Calculated properties

Compound, System, Method, Al-C distance (breaking bond) [Å], Al-C Mayer bond order (breaking bond), H-I distance (breaking bond) [Å], H-I Mayer bond order (breaking bond), Al-I distance (forming bond) [Å], Al-I Mayer bond order (forming bond)
Al(CH3)2I + HI → Al(CH3)I2 + CH4 protolysis transition state in the gas phase, reaction path with spin multiplicity 1, ωB97X-D3(BJ), 2.02, 0.88, 1.75, 0.65, 2.79, 0.47